Simulation summary

DFT (PBEsol) predicts that NaAgGa2Te4 (I-4) has an effective mass of electrons of 0.10 m₀.